Within DFT-r2SCAN, an Ir substitutional in diamond (C) (q = -1) is found to have an Ir off-site displacement Δr of 0.25 angstrom.